Crystal; Space group; System; Theory; Theoretical widest band gap in the vicinity of the Fermi level [eV]; Theoretical E_gap (HOMO-LUMO) [eV]; observed
strontium hafnate; Cmcm; Y_Sr (8-fold site), substitution level 1/8; TASK; 5.401; 0.000; undoped SrHfO3 (cubic perovskite, Pm-3m): band gap 6.1 eV